Simulation summary

| formula | space group | case | theory | remark | isotropic HFCC of magnesium-25 [MHz] | b(²⁵Mg) = (A∥ − a)/2 [MHz] |
|---|---|---|---|---|---|---|
| magnesia | Fm-3m | Mg-site Pd, charge +1, spin 1/2, about D4h symmetry, nucleus: Mg with 6 O at 2.05 to 2.11 Å, 4.26 Å from the atom with the most spin, mean of 2 alike | DD-PBE0 on HSE06 geometries | the isotropic part lacks core polarization | -3.38 | -0.51 |
| alpha-Al2O3 | R-3c | Mg on Al's site next to Mg on Al's site, charge +1, spin 3/2, about C1 symmetry, nucleus: Mg with 6 O at 1.90 to 2.28 Å, part of the defect, 2.01 Å from the atom with the most spin | r2SCAN on HSE06 geometries | the ground state is unsure; the isotropic part lacks core polarization | 1.42 | 0.12 |